Computed values

- YScSe2 (P-3m1), neutral Sc-on-Se antisite, 36-atom cell, from the pure elements: r2SCAN+SOC (remark: doubtful: it includes the strain energy of another functional's geometry) defect formation energy 7.43 eV
- Ni3TiSi4 (Pm), neutral V(Ti), 32-atom simulation cell, with respect to the elemental phases: HSE06 (remark: doubtful: it includes the strain energy of another functional's geometry) defect formation energy 2.31 eV
- Pb7Se5Te2 (C2/m), neutral Pb vacancy (site 4 of 4), 42-atom cell, from the pure elements: optPBE-vdW (remark: doubtful: it includes the strain energy of another functional's geometry) defect formation energy 2.07 eV
- SnSi13 (Imm2), neutral V(Si) (site 4 of 7), 28-atom supercell, Si-rich conditions: PBEsol defect formation energy 2.17 eV
- Cs2SiH6 (Fm-3m), neutral H(i), 36-atom simulation cell, with respect to the elemental phases: HSE06 (remark: doubtful: it includes the strain energy of another functional's geometry) defect formation energy 1.31 eV
- ZnSrBaAs2 (Cmc2_1), neutral V(As) (6-fold site), 30-atom simulation cell, with respect to the elemental phases: r2SCAN+D4 (remark: doubtful: it includes the strain energy of another functional's geometry) defect formation energy 3.40 eV
- Ga2Zn2YSr (P-3m1), neutral Ga(Y), 24-atom simulation cell, with respect to the elemental phases: WC (remark: doubtful: it includes the strain energy of another functional's geometry) defect formation energy 2.42 eV
- YRuGa5 (P4/mmm), neutral He interstitial, 28-atom cell, from the pure elements: MS-B86bl (remark: doubtful: it includes the strain energy of another functional's geometry) defect formation energy 1.30 eV
- SnSi5C2Ge4 (P1), neutral Si vacancy (site 4 of 5), 24-atom cell, from the pure elements: HSE06 (remark: doubtful: it includes the strain energy of another functional's geometry) defect formation energy -0.30 eV
- Ge5S2SeTe2 (P1), neutral Ge vacancy (site 4 of 5), 50-atom cell, from the pure elements: LDA (remark: doubtful: it includes the strain energy of another functional's geometry) defect formation energy 0.06 eV
- BiSn2Ba5 (I4/mcm), neutral V(Sn), 32-atom simulation cell, with respect to the elemental phases: HSE06 (remark: doubtful: it includes the strain energy of another functional's geometry) defect formation energy 2.47 eV
- Zr2O (P-31m), neutral V(Zr), 27-atom supercell, Zr-rich conditions: PET-OMat-S (machine-learned potential) defect formation energy 1.96 eV